## otherwise H-covered 4H-SiC(0001) with bilayer steps, reaction B(CH3)3(g) → B(CH3)2* + CH3* (dissociative adsorption; B(CH3)2 goes to the C atom and CH3 to the Si atom) at an atom of a step's edge and the lower terrace's nearest (bare C and bare Si), 2.62 nm² cell
rev-vdW-DF2//r²SCAN+rVV10 results
remark: not checked against measurements
E_ads before reaction (negative = bound): -0.35 eV
product energy referenced to the separated reactants: -2.68 eV

## pristine (110) face of RuAl, ordered monolayer of the amine C10H6F17N (R-NH2 → RNH2*, R = 1H,1H,2H,2H-perfluorodecyl), 2.28 molecules per nm², 2 per cell
BEEF-vdW on rev-vdW-DF2 geometries results
remark: this kind of calculation missed its lab check; r2SCAN+rVV10's magnetism here may be an artefact; such changes were mostly too negative
coating-induced work function change: -0.88 eV

## t-ZrO2, substitutional silicon impurity at the zirconium site
r2SCAN meta-GGA results
remark: this charge state isn't settled
d_min(Si–O), q = -2: 1.63 angstrom
off-centre displacement of the Si atom at charge -2: 0.67 angstrom

## GaN, substitutional zinc impurity at the gallium site adjacent to a substitutional manganese impurity at the gallium site, charge +1, spin 1, about Cs symmetry, nucleus: Ga with 4 N at 1.90 to 2.04 Å, 3.22 Å from the atom with the most spin, mean of 2 alike
HSE06 hybrid DFT results
remark: the isotropic part lacks core polarization
smallest-magnitude principal value of the ⁶⁹Ga hyperfine tensor: 23.1 MHz
gallium-69 hyperfine parameter along the principal axis of second-strongest coupling: 23.3 MHz
gallium-69 hyperfine parameter along the principal axis of strongest coupling: 28.3 MHz

## amorphous oxide with a metal composition of In:Ga:Zn = 1:3:6, Ga atom (neighbours O at 1.83, 1.85, 1.87 and 1.97 Å; nearest metal In at 3.00 Å; 5.9 Å from the defect) at an O vacancy holding one H (charge 0; as H on metal; the missing O was bonded to 4 Zn; nearest metals Zn at 1.8 Å, Zn at 2.2 Å, Zn at 2.8 Å, Zn at 2.9 Å and In at 3.4 Å)
LAK on r²SCAN geometries results
remark: not checked against measurements; a learned potential made the glass; it may ionize in a larger cell; the isotropic part lacks core polarization; this form is never the stable one in HSE06
isotropic ⁶⁹Ga hyperfine interaction A_iso: 68.5 MHz
smallest-magnitude principal value of the ⁶⁹Ga hyperfine tensor: 65.8 MHz
gallium-69 principal hyperfine parameter A of intermediate magnitude: 66.1 MHz
gallium-69 principal hyperfine parameter A of largest magnitude: 73.6 MHz

## V_N near the interface of coherently strained Al0.25Ga0.75N on GaN(0001), 6.0 Å into the Al0.25Ga0.75N from interface 1, the Ga face, (0001), of GaN against Al0.25Ga0.75N, total charge +2, reaction: H in the N vacancy → the vacancy + H on a nearby anion
r2SCAN meta-GGA results
remark: one path at one site in one model; not checked against measurements
activation energy of the forward reaction: 2.16 eV
Ea,rev: 0.72 eV
reaction energy ΔEr (EFS − EIS): 1.44 eV

## GaAs, gallium antisite on the arsenic site adjacent to a substitutional beryllium impurity at the gallium site, charge -1, C3v symmetry, local vibrational mode: the 2nd highest of 2
PBEsol at r²SCAN's lattice results
remark: may lie within the host's longitudinal optical band
harmonic wavenumber for a supercell of 64 lattice sites with single-k-point sampling: 285 cm^-1

## gas-phase dissociation CoCl2(SMe2) → CoCl2 + Me2S
CCSD(T)//ωB97X-D3(BJ) results
remark: not checked against measurements
bond dissociation energy (BDE) at 0 K: 1.00 eV

## HF-mediated Ga–N bond scission in the GaN model cluster GaCl2(H2O)-NH2 in water, 3 further explicit waters, etchant at 1 mol/L, a path on which the metal first binds the new group
PBE0-D3(BJ)/SMD//B3LYP-D4 results
remark: this method missed its lab check; includes the metal's uptake of water; the metal may hold too few waters
ΔG(separated reactants → intermediate) at 25 °C, with the bond still intact and a new ligand other than water on the metal: 13.8 kJ/mol
Gibbs energy of the Ga–N cleavage/H-transfer transition state TS2 at 25 °C relative to the reactants at infinite separation: 43.3 kJ/mol

## TiAlN2 (I41/amd), Be on Al's site, an ordered alloy
PBEsol on r²SCAN geometries results
remark: not checked against measurements
solution energy of Be relative to bulk Be and bulk Al: 0.93 eV

## TiBr* → Ti* + Br* elementary step on the (110) facet of Al3Ti (Al termination, 5.7 Al(CH3)/nm² precoverage), 1.4 nm² cell
optB88-vdW//rev-vdW-DF2 results
remark: the same calculation in rev-vdW-DF2 missed its lab check on clean surfaces' barriers; the layer has a lower arrangement that the search missed; the barrier may be too high, as the path starts above the reactants' lowest state; the saddle has no imaginary mode on a rigid slab; counts from the reactant's rearranged layer; the top may be too high, as its layer is in a higher form than the reactant's; the search may have missed a lower arrangement of the layer
ΔETS relative to the clean surface (gas-phase reference for both): -0.51 eV

## amorphous gallium zinc oxide with an atomic Ga:Zn ratio of 5:1, O atom (bonded to 2 Ga and 1 Zn; 3.93 Å from the defect) at an O vacancy holding one H (charge +1; as H on metal; the missing O was bonded to 3 Ga; nearest metals Ga at 1.9 Å, Ga at 2.0 Å, Ga at 2.1 Å, Ga at 3.0 Å and Ga at 3.5 Å)
r2SCAN meta-GGA results
remark: such values missed their lab check; a learned potential made the glass; the sign means little, as η is near 1
NQCC C_Q for ¹⁷O: 4.45 MHz
asymmetry parameter η of the electric field gradient tensor: 0.99

## amorphous oxide with a metal composition of In:Ga:Zn = 2:1:1, In atom (bonded to 5 O; 3.77 Å from the defect) at an O vacancy holding one H (charge +1; as H on metal; the missing O was bonded to 1 In, 2 Ga and 1 Zn; nearest metals Ga at 1.8 Å, Zn at 1.8 Å, In at 2.2 Å, Ga at 2.9 Å and In at 3.7 Å)
LAK on r²SCAN geometries results
remark: such values missed their lab check, which had only other elements; a learned potential made the glass
¹¹⁵In C_Q: 222 MHz

## loss of one Cl ligand from Al(CH3CH(CH2)CH3)Cl2* to form Al(CH3CH(CH2)CH3)Cl* and Cl* on Ni2Al3(10-11) with Al termination
RPBE//rev-vdW-DF2 results
remark: this method puts whole depositions too far uphill
reaction energy with each species adsorbed separately: 0.12 eV

## amorphous oxide with a metal composition of In:Ga:Zn = 2:1:3, Zn atom (bonded to 4 O; to 5 O without the defect; 2.45 Å from the defect) at an O vacancy holding one H (charge +1; as H on metal; the missing O was bonded to 3 In and 1 Zn; nearest metals In at 2.0 Å, In at 2.1 Å, Zn at 2.5 Å, In at 2.6 Å and Zn at 3.2 Å)
r2SCAN meta-GGA results
remark: such values missed their lab check; a learned potential made the glass
⁶⁷Zn quadrupolar coupling constant C_Q: 18.2 MHz
asymmetry parameter η of the electric field gradient tensor: 0.37

## SiO2 on Si0.5Ge0.5(001) pseudomorphic to Si, Si dangling bond (backed by two Si and one Ge, a centre of the Pb family) near the interface, 0.9 Å into the Si0.5Ge0.5 from interface 1, total charge 0, reaction: Si-H → bare Si + H on a nearby anion
HISS results
remark: one path at one site in one model; the same calculation in HSE06 missed its lab check
activation energy of the forward reaction: 2.33 eV
Ea,rev: 0.15 eV
reaction energy ΔEr (EFS − EIS): 2.18 eV

## AlN, nitrogen vacancy adjacent to a substitutional gallium impurity at the aluminum site, net spin 0 μB at charge +3 and 1 μB at charge +2
r2SCAN meta-GGA results
remark: such values missed their lab check
photoluminescence linewidth at 0 K for recombination of a conduction-band electron with the defect in charge state +3: 0.53 eV

## SiH2 adsorbed on the Si-terminated Mo3Si(110) surface pre-covered by 4.4 Cl nm⁻², 1.35 nm² cell
r²SCAN+rVV10//rev-vdW-DF2 results
remark: the same calculation in rev-vdW-DF2 missed its lab check on clean surfaces
E_f (vs. SiH4(g), H2(g)): -1.30 eV
shift in adsorption energy vs. the clean surface (positive if weaker): -0.26 eV

## decomposition step of surface-bound cyclic C(CH2CH3)(SiCl2)CHCHCHCH to cyclic C(CH2CH3)(SiCl)CHCHCHCH plus adsorbed Cl on Co/Si-terminated CoSi2(110)
harmonic transition-state theory on r²SCAN+rVV10//rev-vdW-DF2 results
remark: the same calculation in rev-vdW-DF2 missed its lab check on barriers
base-10 logarithm of the forward reaction rate constant in s⁻¹ at 200 °C: 9.4
base-10 logarithm of the forward reaction rate constant in s⁻¹ at 300 °C: 10.0
base-10 logarithm of the forward reaction rate constant in s⁻¹ at 400 °C: 10.5
log10(k_rev/s⁻¹) at 300 °C, per site at unit coverages: 9.6

## β-Si3N4 (P63/m), C on N's site next to a vacancy of N, on the N site with 3 Si neighbours at a mean 1.73 Å and the N site with 3 Si neighbours at a mean 1.74 Å, net spin 0 μB at charge 0 and 1 μB at charge -1
r2SCAN meta-GGA results
remark: from an extrapolated curve; such barriers missed their lab check, and real ones can be far lower
height of the crossing point above the initial-state minimum in the configuration coordinate diagram, electron capture at q = 0: 0.08 eV

## an extra Co atom in amorphous Si4O5N2, charge +2, Fermi level at mid-gap, mean over cells' lowest sites
r²SCAN+rVV10 on r²SCAN geometries results
remark: not checked against measurements; a learned potential made the glass
solution energy with bulk cobalt as the reference state: 3.32 eV
solution energy relative to an isolated Co atom: -1.57 eV

## galena (PbS) (Fm-3m), interstitial Ru
r²SCAN+rVV10 results
Q_Bader(Ru), q = +3: 0.52 e

## amorphous In-Zn oxide (In:Zn = 1:5), Zn atom (bonded to 4 O at 1.94 to 2.11 Å), defect-free, quenched sample 5
r²SCAN with semicore states results
remark: such values missed their lab check; a learned potential made the glass
⁶⁷Zn quadrupolar coupling constant C_Q: -18.5 MHz

## an O dangling bond (backed by one Si) near the interface of amorphous SiO2 on monolayer MoS2, 0.5 Å into the amorphous SiO2 from interface 1
r²SCAN+rVV10 results
remark: one site in one model; includes a wider rearrangement of the stack; the same calculation in HSE06 missed its lab check
CTL (+1/-1) referenced to the VBM of single-layer MoS2: 0.73 eV